{"formula": "HfTaNbC3", "sg": "P-3m1", "xc": "GGA-PBE", "density of states within about 0.4 eV of the Fermi level [states/eV per atom]": 0.275}